Calculations on wurtzite ZnO doped with Na on 8.33% of cation sites and charge-compensated by vacancies on 4.17% of the O sites (stress-free, one quasi-random Zn44Na4O46 cell) with HSE06 (remark: not checked against measurements) yield a kt2 (electromechanical coupling) of 7.3 %. Calculations on Ga and Gd co-doped wurtzite AlN (4.17% and 4.17% of cation sites, respectively) (stress-free, one quasi-random Al44Ga2Gd2N48 cell) with LDA (remark: the same calculation in r2SCAN+rVV10 missed its lab check) yield a kt2 (electromechanical coupling) of 7.9 %. Calculations on wurtzite GaN with Sr on 25% of the cation sites and Ti on 25% of the cation sites (stress-free, one quasi-random Ga24Sr12Ti12N48 cell) with LDA (remark: not checked against measurements) yield a kt2 (electromechanical coupling) of 6.0 %. With PBEsol, we obtain for Be and Ge co-doped wurtzite GaN (16.7% and 16.7% of cation sites, respectively) (stress-free, one quasi-random Ga32Be8Ge8N48 cell) (remark: not checked against measurements) a kt2 (electromechanical coupling) of 0.9 %. With LDA, we obtain for Mg and Hf co-doped wurtzite GaN (16.7% and 16.7% of cation sites, respectively) ((0001) film at 0% biaxial strain, one quasi-random Ga32Mg8Hf8N48 cell) (remark: not checked against measurements) a kt2 (electromechanical coupling) of 9.5 %.